{"formula": "lanthanum palladium germanide (La3Pd2Ge2)", "sg": "#71", "xc": "PET-OMat-S (machine-learned potential)", "formation energy [eV/atom]": -0.85}
{"formula": "Ba2Pb2As2O", "sg": "I4/mmm", "xc": "MS-PBEl", "remark": "doubtful: it includes the strain energy of another functional's geometry", "formation energy [eV/atom]": -0.91}
{"formula": "CaCd2SSe2", "sg": "#44", "xc": "LDA+SOC", "remark": "doubtful: it includes the strain energy of another functional's geometry", "formation energy [eV/atom]": -0.97}
{"formula": "K6AsBi", "sg": "P-6m2", "xc": "TPSS", "remark": "doubtful: it includes the strain energy of another functional's geometry", "formation energy [eV/atom]": -0.36}
{"formula": "cobalt nickel telluride (CoNi5Te8)", "sg": "#216", "xc": "DFT (r2SCAN)", "formation energy [eV/atom]": -0.19}
{"formula": "BaSrB2F10", "sg": "#44", "xc": "DFT-PBEsol", "formation energy [eV/atom]": -3.36}
{"formula": "intermetallic Hf3Fe4Sn", "sg": "#166", "xc": "MACE-MPA-0 (machine-learned potential)", "formation energy [eV/atom]": -0.25}
{"formula": "lutetium copper magnesium arsenide (LuCuMgAs2)", "sg": "#156", "xc": "DFT-PBEsol", "formation energy [eV/atom]": -0.76}
{"formula": "SrMoTeO6", "sg": "#149", "xc": "DFT-PBEsol", "formation energy [eV/atom]": -1.96}
{"formula": "intermetallic KGa6", "sg": "#221", "xc": "LAK", "remark": "doubtful: it includes the strain energy of another functional's geometry", "formation energy [eV/atom]": -0.06}
{"formula": "tantalum molybdenum tungsten telluride (TaMo2WTe8)", "sg": "#44", "xc": "r2SCAN+rVV10", "remark": "doubtful: it includes the strain energy of another functional's geometry", "formation energy [eV/atom]": -0.24}
{"formula": "palladium tantalum oxide (PdTa2O6)", "sg": "#113", "xc": "DFT-PBEsol", "formation energy [eV/atom]": -2.23}